| compound | symmetry | system | functional | CQ(³⁹K) [MHz] | net spin within the atom's Voronoi cell [electrons] |
|---|---|---|---|---|---|
| quartz (SiO2) | P3221, No. 154 | B-on-Si substitution complexed with a K interstitial (B_Si–K_i), charge +1, spin 1/2, about C1 symmetry, nucleus: K with 7 O at 2.44 to 2.93 Å, part of the defect, 2.44 Å from the atom with the most spin | r²SCAN on HSE06 geometries | 3.83 | -0.002 |